{"compound": "Mg₄AgPb₃", "space_group": "P4/mmm", "method": "r2SCAN meta-GGA", "formation energy [eV per atom]": -0.09}
{"compound": "NaMg3AlTe5", "space_group": "P213", "method": "r²SCAN+rVV10", "formation energy [eV per atom]": -0.91}
{"compound": "Ba₃Ta₂O₈", "space_group": "R3̄m", "method": "r2SCAN meta-GGA", "formation energy [eV per atom]": -3.23}
{"compound": "CuMgScS3", "space_group": "R3m", "method": "r2SCAN meta-GGA", "formation energy [eV per atom]": -1.51}
{"compound": "CaZrN2", "space_group": "R-3m", "method": "r2SCAN meta-GGA", "formation energy [eV per atom]": -1.77}
{"compound": "ordered Cd₀.₅Zn₀.₅As₂", "space_group": "P2₁/c", "method": "HSE06 hybrid DFT", "formation energy [eV per atom]": -0.19}
{"compound": "CaSnS₂", "space_group": "P2₁/m", "method": "HSE06+D3", "formation energy [eV per atom]": -1.45}
{"compound": "MgNiW₄N₈", "space_group": "P2/m", "method": "r2SCAN meta-GGA", "formation energy [eV per atom]": -0.42}
{"compound": "LaY₃N₄", "space_group": "P4/nmm", "method": "DFT (PBEsol)", "formation energy [eV per atom]": -1.70}
{"compound": "RbV₄O₁₀", "space_group": "P2₁/m", "method": "r2SCAN meta-GGA", "formation energy [eV per atom]": -2.54}
{"compound": "Ni₂₃Ge₆Te₄", "space_group": "Amm2", "method": "r²SCAN+rVV10", "formation energy [eV per atom]": -0.24}
{"compound": "TiO₂", "space_group": "I4/mmm", "method": "r2SCAN meta-GGA", "formation energy [eV per atom]": -3.28, "experiment": "TiO2 (rutile, P42/mnm): formation enthalpy -218 kcal/mol (298 K)"}
{"compound": "InTaS₂", "space_group": "P6̄m2", "method": "r²SCAN+rVV10", "formation energy [eV per atom]": -1.02}
{"compound": "Na3TaSe4", "space_group": "P-421c", "method": "r²SCAN+rVV10", "formation energy [eV per atom]": -1.16}
{"compound": "NbNi₆IrPt₃ZnAl₈", "space_group": "Imm2", "method": "DFT (PBEsol)", "formation energy [eV per atom]": -0.68}
{"compound": "TlVO₃", "space_group": "P2₁/m", "method": "r²SCAN+U+rVV10", "formation energy [eV per atom]": -1.95}
{"compound": "Co16Ir3", "space_group": "P-3m1", "method": "r2SCAN meta-GGA", "formation energy [eV per atom]": 0.06}
{"compound": "Sr₂Ge", "space_group": "P6̄2m", "method": "r²SCAN-L", "formation energy [eV per atom]": -0.56}
{"compound": "KAcO₂", "space_group": "R3̄m", "method": "r2SCAN meta-GGA", "formation energy [eV per atom]": -2.77}
{"compound": "HgZn4S5", "space_group": "I-4", "method": "r2SCAN meta-GGA", "formation energy [eV per atom]": -0.82}
{"compound": "YZrPt2", "space_group": "Amm2", "method": "r2SCAN meta-GGA", "formation energy [eV per atom]": -1.22}
{"compound": "TlOCN", "space_group": "Ima2", "method": "r2SCAN meta-GGA", "formation energy [eV per atom]": -0.53}
{"compound": "ErScS₃", "space_group": "Pnma", "method": "r2SCAN meta-GGA", "formation energy [eV per atom]": -2.29}
{"compound": "CuAlGe₂P₄", "space_group": "I4̄", "method": "r2SCAN meta-GGA", "formation energy [eV per atom]": -0.30}